[r2SCAN] 4H-SiC [P63mc], P on Si's site next to Ti on Si's site, 4H polytype, charge +1, on the Si site with 4 C at 1.88 to 1.89 Å: net Bader charge of one carbon atom located 3.4 Å from the center of the defect, for the higher-valued of 2 kinds of site there = -2.50 e, Q_Si (Bader, single atom at r = 3.5 Å from the defect centre) = 2.74 e, 3-atom average of the Si net atomic charge (Bader) at 4.1 Å from the defect center = 2.73 e, Q_Si (Bader, single atom at r = 4.6 Å from the defect centre) = 2.74 e
[r2SCAN] an O vacancy near the interface of amorphous Al2O3 on β-Ga2O3(-201), 0.7 Å into the amorphous Al2O3 from interface 2 (remark: one site in one model; shallow levels aren't counted; a lower structure may be missing): stable charge with the Fermi level at the VBM of β-Ga2O3 = 2 e, stable charge state at E_F = CBM of β-Ga2O3 = 0.00 e